Relaxed structures from a DFT study of interstitial B in Al8SbAs7 (F-43m)

They can include metastable forms and reference structures, such as a clean host or a free molecule. Learned potentials proposed many of the starting structures, and made any amorphous part.

A periodic cell (Al32As28BSb4, charge -2, net moment 1 μB), relaxed in DD-RSH-CAM:
65
Lattice="0 11.485 0 -11.485 0 0 0 0 11.485" pbc="T T T"
B -0.083 11.438 0.015
Sb -2.244 10.545 0.376
Al -10.329 1.216 1.246
Al -4.246 1.393 1.361
Al -1.424 4.303 1.394
Al -10 7.159 1.383
Al -4.27 7.189 1.416
Al -7.18 10.062 1.378
Al -7.298 4.152 1.453
Al -0.499 10.828 2.229
As -8.655 0.011 2.755
As -5.719 2.844 2.795
As -11.453 2.869 2.79
As -8.574 5.736 2.828
As -2.856 5.758 2.816
As -5.688 8.644 2.796
As -11.364 8.546 2.883
As -2.847 0.245 3.076
Al -7.248 1.473 4.16
Al -9.977 4.247 4.2
Al -4.303 4.301 4.241
Al -1.472 7.239 4.219
Al -4.212 10.021 4.227
Al -7.123 7.179 4.252
Al -9.992 10.047 4.282
Al -1.323 1.553 4.396
As -11.418 0.001 5.738
As -8.606 2.848 5.706
As -2.865 2.93 5.733
Sb -11.483 5.721 5.738
As -5.728 5.722 5.684
As -8.575 8.596 5.696
As -2.851 8.615 5.716
Sb -5.785 11.472 5.718
Al -7.168 4.295 7.132
Al -4.316 7.16 7.121
Al -1.416 10.07 7.149
Al -10.027 1.419 7.208
Al -4.231 1.489 7.179
Al -9.981 7.26 7.216
Al -7.333 10.005 7.238
Al -1.48 4.192 7.252
As -2.887 5.69 8.536
As -5.817 8.59 8.497
As -2.809 0.044 8.568
As -5.759 2.838 8.578
As -0.006 2.797 8.645
As -8.62 5.719 8.575
As -11.442 8.681 8.618
As -8.722 11.435 8.702
Al -4.373 10.056 9.841
Al -1.328 7.049 9.856
Al -7.223 1.403 10.022
Al -4.231 4.192 9.963
Al -10.039 4.254 10.015
Al -7.281 7.252 9.958
Al -1.225 1.244 10.218
Al -10.32 10.221 10.295
As -3.082 8.25 11.003
As -2.791 2.822 11.428
As -11.448 5.722 11.437
Sb -5.807 5.676 11.432
As -8.668 8.672 11.433
As -5.735 11.466 11.408
As -8.721 2.748 11.476

A periodic cell (Al32As28BSb4, net moment 1 μB), relaxed in HSE06:
65
Lattice="0 11.485 0 -11.485 0 0 0 0 11.485" pbc="T T T"
Sb -5.686 5.663 0.046
As -8.674 8.697 0.217
Al -4.312 1.423 1.42
Al -10.01 1.536 1.433
Al -1.421 4.316 1.411
Al -1.543 10.008 1.44
Al -7.242 4.191 1.503
Al -10.11 7.168 1.503
Al -4.208 7.23 1.488
Al -7.166 10.124 1.515
As -8.62 5.708 2.84
As -5.712 8.617 2.837
As -0.094 8.627 2.842
As -8.628 0.098 2.854
As -5.742 2.82 2.889
As -0.001 2.893 2.857
As -2.832 5.739 2.875
As -2.9 11.479 2.87
Al -7.165 7.158 4.212
Al -10.144 10.133 4.165
Al -7.213 1.446 4.321
Al -1.445 1.44 4.277
Al -10 4.261 4.27
Al -4.295 4.29 4.269
Al -1.468 7.215 4.301
Al -4.285 10.001 4.283
As -8.686 8.65 5.417
As -0.022 0.021 5.725
As -8.611 2.868 5.748
As -2.879 2.854 5.718
As -5.723 5.744 5.673
As -2.875 8.614 5.749
Sb -11.383 5.808 5.809
Sb -5.856 11.33 5.857
Al -7.092 4.269 7.101
Al -4.265 7.098 7.135
Al -10.054 1.43 7.17
Al -4.278 1.428 7.18
Al -1.452 4.247 7.176
Al -9.811 7.457 7.218
Al -1.433 10.05 7.168
Al -7.513 9.732 7.274
As -8.454 5.783 8.528
B -7.914 7.883 8.461
As -5.719 2.848 8.579
As -11.46 2.895 8.599
As -2.834 5.708 8.585
As -5.741 8.463 8.597
As -11.475 8.63 8.593
As -8.629 11.482 8.598
As -2.884 11.469 8.597
Al -4.223 4.222 9.947
Al -7.181 1.427 10.003
Al -1.474 1.48 9.99
Al -10.034 4.377 10.031
Al -1.425 7.183 10.002
Al -9.932 9.937 9.973
Al -4.355 10.05 10.048
Al -7.238 7.313 10.368
As -8.604 2.896 11.416
As -2.892 8.604 11.422
As -5.767 0.008 11.468
As -2.863 2.866 11.478
As -11.48 5.775 11.461
Sb -11.463 11.458 11.457

A periodic cell (Al32As28BSb4, net moment 1 μB), relaxed in DD-RSH-CAM:
65
Lattice="0 11.485 0 -11.485 0 0 0 0 11.485" pbc="T T T"
Sb -5.678 5.658 0.045
As -8.678 8.702 0.215
Al -4.313 1.424 1.422
Al -10.01 1.538 1.435
Al -1.421 4.315 1.412
Al -1.546 10.005 1.441
Al -7.247 4.186 1.502
Al -10.106 7.168 1.506
Al -4.203 7.236 1.49
Al -7.164 10.122 1.517
As -8.62 5.704 2.843
As -5.706 8.621 2.841
As -0.094 8.626 2.84
As -8.626 0.099 2.853
As -5.743 2.823 2.889
As -0.004 2.889 2.858
As -2.835 5.736 2.873
As -2.899 11.481 2.868
Al -7.165 7.16 4.21
Al -10.142 10.132 4.161
Al -7.212 1.448 4.322
Al -1.447 1.437 4.28
Al -10.003 4.256 4.27
Al -4.297 4.291 4.271
Al -1.472 7.215 4.298
Al -4.278 10.003 4.285
As -8.686 8.651 5.419
As -0.018 0.019 5.722
As -8.612 2.867 5.748
As -2.88 2.856 5.718
As -5.728 5.747 5.673
Sb -11.386 5.809 5.813
As -2.873 8.613 5.751
Sb -5.858 11.327 5.859
Al -7.093 4.269 7.102
Al -4.267 7.099 7.136
Al -10.055 1.43 7.169
Al -4.274 1.426 7.178
Al -1.454 4.243 7.179
Al -9.816 7.456 7.217
Al -1.436 10.056 7.166
Al -7.51 9.735 7.274
As -8.453 5.786 8.527
B -7.919 7.888 8.463
As -5.716 2.844 8.575
As -11.454 2.897 8.601
As -2.833 5.71 8.583
As -5.742 8.463 8.599
As -11.481 8.631 8.588
As -8.629 11.484 8.598
As -2.886 11.468 8.603
Al -4.216 4.215 9.94
Al -7.178 1.426 10.002
Al -1.475 1.485 9.986
Al -10.031 4.383 10.032
Al -1.423 7.181 10.002
Al -9.934 9.936 9.968
Al -4.359 10.048 10.049
Al -7.237 7.314 10.37
As -8.607 2.893 11.41
As -2.889 8.605 11.417
As -5.769 0.008 11.471
As -2.862 2.864 11.481
As -11.479 5.777 11.465
Sb -11.463 11.456 11.455

A periodic cell (Al32As28BSb4, atomic moments summing to 0.5 μB), relaxed in r2SCAN:
65
Lattice="0 11.485 0 -11.485 0 0 0 0 11.485" pbc="T T T"
Sb -5.677 5.658 0.043
As -8.675 8.7 0.206
Al -4.315 1.427 1.424
Al -10.01 1.538 1.44
Al -1.423 4.313 1.416
Al -1.546 10.008 1.445
Al -7.251 4.186 1.502
Al -10.102 7.17 1.504
Al -4.202 7.241 1.493
Al -7.164 10.117 1.514
As -8.622 0.098 2.85
As -8.622 5.702 2.847
As -5.702 8.626 2.847
As -0.091 8.628 2.837
As -2.899 -0.001 2.868
As -5.743 2.831 2.887
As -0.008 2.885 2.861
As -2.84 5.735 2.873
Al -7.167 7.165 4.207
Al -10.137 10.131 4.159
Al -1.448 1.435 4.286
Al -7.21 1.45 4.316
Al -10.004 4.251 4.27
Al -4.298 4.294 4.276
Al -1.472 7.216 4.291
Al -4.27 10.005 4.288
As -8.686 8.652 5.417
As -0.011 0.016 5.72
As -8.609 2.864 5.748
As -2.88 2.858 5.719
As -5.733 5.751 5.674
Sb -11.388 5.809 5.817
As -2.868 8.609 5.752
Sb -5.86 11.324 5.859
Al -7.091 4.265 7.101
Al -4.266 7.1 7.133
Al -10.055 1.43 7.169
Al -4.275 1.427 7.176
Al -1.458 4.242 7.186
Al -9.81 7.46 7.221
Al -1.439 10.063 7.164
Al -7.51 9.729 7.277
B -7.916 7.88 8.45
As -8.457 5.777 8.528
As -5.716 2.842 8.576
As -11.452 2.898 8.601
As -2.835 5.716 8.585
As -5.736 8.464 8.601
As -0.001 8.635 8.583
As -8.632 11.481 8.596
As -2.891 11.47 8.605
Al -4.214 4.213 9.936
Al -7.179 1.423 10
Al -1.479 1.49 9.982
Al -10.034 4.376 10.039
Al -1.419 7.181 10.004
Al -9.94 9.937 9.966
Al -4.353 10.048 10.056
Al -7.239 7.315 10.357
As -8.607 2.885 11.413
As -2.884 8.604 11.422
As -5.769 0.009 11.472
As -2.864 2.864 11.482
As -11.48 5.775 11.471
Sb -11.466 11.461 11.454

A periodic cell (Al32As28BSb4, atomic moments summing to 0.5 μB), relaxed in r2SCAN:
65
Lattice="0 11.485 0 -11.485 0 0 0 0 11.485" pbc="T T T"
As -5.739 0.017 0.014
As -11.464 5.745 0.012
Sb -5.773 5.722 0.025
As -2.885 8.6 0.005
As -2.862 2.86 0.058
As -8.629 8.628 0.052
Al -9.917 1.512 1.159
Al -1.394 4.297 1.427
Al -7.178 10.075 1.429
Al -4.326 1.431 1.48
Al -7.286 4.203 1.525
Al -10.055 7.165 1.477
Al -4.264 7.218 1.505
Al -1.531 9.96 1.54
As -11.461 2.768 2.937
As -5.754 2.874 2.898
As -8.611 5.742 2.896
As -2.86 5.713 2.875
As -5.76 8.625 2.882
As -0.034 8.586 2.892
As -8.72 11.481 2.913
As -2.898 11.463 2.898
B -9.364 2.162 3.083
Al -7.489 1.74 4.23
Al -9.776 4.068 4.275
Al -4.318 4.304 4.32
Al -7.177 7.173 4.322
Al -1.503 7.196 4.288
Al -4.302 10.007 4.299
Al -1.471 1.366 4.364
Al -10.12 10.007 4.351
Sb -5.868 0.094 5.641
As -2.874 2.872 5.737
Sb -11.423 5.653 5.663
As -8.612 8.618 5.735
As -5.725 5.761 5.763
As -2.879 8.618 5.761
As -11.482 11.483 5.793
As -8.55 2.946 6.063
Al -4.282 1.463 7.182
Al -1.483 4.262 7.217
Al -10.011 7.216 7.19
Al -4.302 7.184 7.202
Al -7.219 10.014 7.209
Al -1.443 10.04 7.201
Al -10.06 1.425 7.261
Al -7.086 4.394 7.331
As -5.646 2.885 8.642
As -0.031 2.88 8.635
As -2.854 5.749 8.625
As -8.601 5.833 8.639
As -5.74 8.634 8.618
As -0.007 8.585 8.604
As -8.607 11.457 8.637
As -2.904 11.477 8.6
Al -7.116 1.424 9.984
Al -1.546 1.502 9.981
Al -4.206 4.265 10.044
Al -10.059 4.362 9.985
Al -7.227 7.284 10.037
Al -9.993 9.953 9.988
Al -1.431 7.17 10.067
Al -4.316 10.052 10.065
As -8.536 2.946 11.29
Sb -0.077 11.427 11.449
